formula; system; functional; remark; ¹⁷O quadrupole coupling C_Q (eQV_zz/h) [MHz]
amorphous InGaZnO4; O atom (bonded to 1 In, 2 Ga and 1 Zn at 1.87 to 2.17 Å), defect-free, quenched sample 4; HSE06 on r2SCAN geometries; "such values missed their lab check; a learned potential made the glass"; 3.67